r2SCAN+SOC gives WRh3 (P63/mmc) (remark: doubtful: it includes the strain energy of another functional's geometry) a formation energy of -0.27 eV per atom. N12 gives KNOF2 (Pnma) (remark: doubtful: it includes the strain energy of another functional's geometry) a formation energy of -1.33 eV per atom. MEAM (force field) gives CoCu4 (R-3m) a bulk modulus of 161 GPa. PET-OMAD-S (machine-learned potential) gives a Cu substitutional on Au (5-fold site) in La2IrAu3Ga4 (C222) (1 in 9) a substitution energy of 0.61 eV. rVV10 gives an ultrathin sheet of GeO (germanium monoxide) (Pca21) (1 layer) an electron affinity of 2.60 eV. PBEsol+DMFT gives a neutral Fe vacancy (site 1 of 3) in Fe5Co6Ga (Immm) (24-atom cell) a largest lasting moment of a d shell in the paramagnet of 2.484 μB and a largest instantaneous moment of a d shell of 2.722 μB. HISS predicts that Ba6PdAg5 (Cmmm) has a calculated band gap of 0.00 eV. DSH predicts that a S substitutional on O in spinel Sc2ZnO4 (3.12% S) has a calculated widest gap near the Fermi level of 5.173 eV and a calculated gap between filled and empty levels of 5.173 eV. DFT-PBEsol gives a Bi substitutional on Ge (4-fold site) in Sn2Ge3SiN8 (Imm2) (1 in 6) (remark: doubtful) a net spin moment of the cell of 0.240 μB and a largest spin moment on one atom of 0.045 μB. SevenNet-l3i5 (machine-learned potential) predicts that BaSr8Ca4 (I4/m) has a lowest optical phonon at the zone centre (negative if imaginary) of 33.39 cm⁻¹. DFT (LDA) gives ordered In0.5Ga0.5Sb (010) (Pmc21) (7.7 Å film) an ionization potential of 4.73 eV. DFT (LDA) gives an ultrathin sheet of InSiTe3 (P-31m) (3 layers) an ionization potential of 5.34 eV.